First-principles data

Compound; Space group; Case; Method; Remark; Result
Mg3Pt2Cd2; R-3m; same cell size and shape as Mg3Pt2In2; PET-OMat-S (machine-learned potential); -; "Hill-averaged shear modulus GH 14.37 GPa; Hill Young's modulus EH 40.62 GPa; single-crystal elastic constant C11 123.7 GPa; single-crystal elastic constant C12 101.6 GPa; single-crystal elastic constant C13 49.52 GPa; single-crystal elastic constant C33 91.00 GPa"
Ag3POSe3; Cm; -; r2SCAN; -; formation enthalpy -0.42 eV per atom
LaPb; Pm-3m; -; MACE-MPA-0 (machine-learned potential); doubtful: the cell is unstable against strain in DFT; "single-crystal elastic constant C11 6.29 GPa; single-crystal elastic constant C12 43.18 GPa; single-crystal elastic constant C44 -0.38 GPa"
AuCd2GaS4; I-42m; -; r2SCAN; -; hole conductivity effective mass (directional harmonic mean) 0.407 m_e
V6PtAl; Pm-3; -; MACE-MPA-0 (machine-learned potential); -; "longitudinal sound speed in the polycrystalline material 5.646 km s⁻¹; speed of sound (shear waves, polycrystal) 2.939 km s⁻¹; θD^el 407.4 K"
Zr3Rh2PdAlIn2; Amm2; under biaxial strain of +1% in the (001) plane; r2SCAN; -; "average DOS within approximately ±0.2 eV of the Fermi level 0.497 states/eV per atom; strain energy Es 2.282 meV atom⁻¹; average in-plane stress (σxx + σyy)/2 (tensile > 0) 1.957 GPa"
ZrTe; P63mc; -; r2SCAN; doubtful: the gap is so narrow that the bands may be crossed or inverted; calculated energy gap 0.05 eV
Br; Cmce; at 4 GPa; r²SCAN+D3(BJ); doubtful; hole conductivity effective mass (directional harmonic mean) 0.354 m_e